Simulation summary

## orthorhombic PbSn3Si2 (space group Imm2), (100) biaxial strain, ε = +2.4%
r²SCAN results
length of lattice vector a: 4.333 Å
b lattice parameter: 4.537 Å
cell length c: 19.34 Å
density: 5.410 g/cm^3
average distance from each atom to its closest neighbor: 2.697 Å
shortest Pb–neighbor distance in the first coordination shell: 2.737 Å